{"formula": "Ba3AlN3", "sg": "P21/c", "case": "(100) surface", "xc": "the study of adsorption in HSE06 (starting from r²SCAN+rVV10's structures)", "E_ads(O) from HSE06 [eV]": 0.39, "E_ads(S) from HSE06 [eV]": -2.14, "difference in adsorption energies (O minus S) at the HSE06 level [eV]": 2.54}
{"formula": "CdZn3Sb2N6", "sg": "P21", "case": "(001) surface", "xc": "the study of adsorption in HSE06 (starting from r²SCAN+rVV10's structures)", "E_ads(O) from HSE06 [eV]": 2.36, "E_ads(S) from HSE06 [eV]": 0.00, "difference in adsorption energies (O minus S) at the HSE06 level [eV]": 2.36}
{"formula": "HgCd2ZnTe4", "sg": "P-4m2", "case": "(112) surface", "xc": "the study of adsorption in HSE06 (starting from r²SCAN+rVV10's structures)", "E_ads(O) from HSE06 [eV]": 1.61, "E_ads(S) from HSE06 [eV]": -0.24, "difference in adsorption energies (O minus S) at the HSE06 level [eV]": 1.85}
{"formula": "TaAg6Al2", "sg": "I4/mmm", "case": "(001) surface", "xc": "the study of adsorption in HSE06 (starting from r²SCAN's structures)", "E_ads(O) from HSE06 [eV]": 1.46}
{"formula": "Sc2GaTe", "sg": "P63/mmc", "case": "(10-10) surface", "xc": "the study of adsorption in HSE06 (starting from r²SCAN's structures)", "E_ads(O) from HSE06 [eV]": -1.95}
{"formula": "chalcopyrite CdSiSb2", "case": "(110) surface", "xc": "the study of adsorption in HSE06 (starting from r²SCAN's structures)", "E_ads(O) from HSE06 [eV]": -0.19, "E_ads(S) from HSE06 [eV]": -0.44, "difference in adsorption energies (O minus S) at the HSE06 level [eV]": 0.26}
{"formula": "In3AlN4", "sg": "Pmn21", "case": "(010) surface", "xc": "the study of adsorption in HSE06 (starting from r²SCAN's structures)", "E_ads(O) from HSE06 [eV]": 2.19, "E_ads(S) from HSE06 [eV]": -0.44, "difference in adsorption energies (O minus S) at the HSE06 level [eV]": 2.64}
{"formula": "Ba3SrTe2Se2", "sg": "R-3m", "case": "(01-18) surface", "xc": "the study of adsorption in HSE06 (starting from r²SCAN+rVV10's structures)", "E_ads(O) from HSE06 [eV]": 1.66, "E_ads(S) from HSE06 [eV]": 0.33, "difference in adsorption energies (O minus S) at the HSE06 level [eV]": 1.33}
{"formula": "B1 barium monotelluride", "case": "(100) surface", "xc": "the study of adsorption in HSE06 (starting from r²SCAN+rVV10's structures)", "E_ads(O) from HSE06 [eV]": 1.61, "E_ads(S) from HSE06 [eV]": 0.37, "difference in adsorption energies (O minus S) at the HSE06 level [eV]": 1.23}